DFT results

Q: What does r2SCAN+U+rVV10 give for MnNbP₂O₆ (space group P1, #1)?
A: The formation enthalpy is -2.34 eV/atom.

Q: What does DFT-r2SCAN give for BaMoAgP₃ (space group Pm, #6)?
A: The formation enthalpy is -0.66 eV/atom.

Experimentally, Fe2O3 (R-3c) has a formation enthalpy of -825.5 kJ/mol (298 K).
Task: estimate the r2SCAN+U result for Fe₂O₃ (diiron trioxide) (space group C2/c, #15).
Answer: formation enthalpy -1.66 eV/atom

Task: estimate the DFT-r2SCAN result for Co6IrPd (space group Fm-3m).
Answer: formation enthalpy 0.02 eV/atom

Q: What does DFT-r2SCAN give for Ba₂CuCoN₂ (space group Pbcm, #57)?
A: The formation enthalpy is -0.51 eV/atom.

Task: estimate the DFT-r2SCAN result for MoCo (space group P21/m).
Answer: formation enthalpy 0.14 eV/atom

Q: What does r2SCAN+rVV10 give for Au₃SeF (space group R3m, #160)?
A: The formation enthalpy is -0.22 eV/atom.

Task: estimate the DFT-r2SCAN result for LuFe₆Ga₆ (space group Immm, #71).
Answer: formation enthalpy -0.27 eV/atom

Q: What does DFT-r2SCAN give for YFeScCrN₄ (space group Cm, #8)?
A: The formation enthalpy is -1.24 eV/atom.

Task: estimate the r2SCAN+U+rVV10 result for TiTa₃O₆ (space group R3̄, #148).
Answer: formation enthalpy -2.81 eV/atom

Task: estimate the DFT-r2SCAN result for ScCr2Zn (space group P4/nmm).
Answer: formation enthalpy -0.14 eV/atom

Q: What does r2SCAN+rVV10 give for Ge₅C₂F₂ (space group P2₁/m, #11)?
A: The formation enthalpy is -0.65 eV/atom.

Task: estimate the DFT-r2SCAN result for MgAl3O (space group P4/nmm).
Answer: formation enthalpy -1.08 eV/atom

Task: estimate the DFT-r2SCAN result for NaAgCuAuS₂ (space group C2/m, #12).
Answer: formation enthalpy -0.49 eV/atom

Q: What does DFT-r2SCAN give for V₄CrRh (space group Cmmm, #65)?
A: The formation enthalpy is -0.21 eV/atom.

Q: What does DFT-r2SCAN give for Co5Pd3 (space group Pmmm)?
A: The formation enthalpy is 0.00 eV/atom.

Task: estimate the DFT-r2SCAN result for HfFeRh₂ (space group Fm3̄m, #225).
Answer: formation enthalpy -0.56 eV/atom

Q: What does DFT-r2SCAN give for Nb4CrC4 (space group I4/m)?
A: The formation enthalpy is -0.55 eV/atom.

Task: estimate the r2SCAN+rVV10 result for AgNbS₂ (space group P6₃/mmc, #194) (spin-restricted).
Answer: formation enthalpy -0.95 eV/atom

Task: estimate the r2SCAN+rVV10 result for LaMg2GaO5 (space group P-1).
Answer: formation enthalpy -2.97 eV/atom

Q: What does r2SCAN+rVV10 give for Bi2NiSiS6 (space group P-1)?
A: The formation enthalpy is -0.46 eV/atom.

Q: What does DFT-r2SCAN give for MgVCrCuZnSn (space group C2/m, #12)?
A: The formation enthalpy is -0.06 eV/atom.

Q: What does r2SCAN+rVV10 give for Fr₂Te (space group Pnma, #62)?
A: The formation enthalpy is -1.18 eV/atom.

As measured, Mn (P4132) has a formation enthalpy of 2 kJ/mol, or 0.021 eV/atom (β, 298 K).
Q: What does DFT-r2SCAN give for Mn (space group P4132)?
A: The formation enthalpy is 0.02 eV/atom.

Task: estimate the r2SCAN+rVV10 result for HfTiSe₃ (space group R3m, #160).
Answer: formation enthalpy -1.33 eV/atom

Task: estimate the r2SCAN+U result for La₂FeVO₆ (space group P2₁/c, #14).
Answer: formation enthalpy -3.05 eV/atom

Task: estimate the r2SCAN+U result for CaNiSi2O6 (space group C2/c).
Answer: formation enthalpy -2.88 eV/atom

Task: estimate the DFT-r2SCAN result for SrHg (space group Pm3̄m, #221).
Answer: formation enthalpy -0.58 eV/atom

Q: What does DFT-r2SCAN give for SrLa₃SbSe₄ (space group P4/mmm, #123)?
A: The formation enthalpy is -1.86 eV/atom.

Task: estimate the r2SCAN+rVV10 result for BaMgGeTe₄ (space group I4̄, #82).
Answer: formation enthalpy -0.91 eV/atom

Task: estimate the r2SCAN+rVV10 result for KNiC13NF4 (space group P1).
Answer: formation enthalpy -0.63 eV/atom

Task: estimate the r2SCAN+rVV10 result for NbVO₄F₂ (space group P2₁/c, #14).
Answer: formation enthalpy -2.90 eV/atom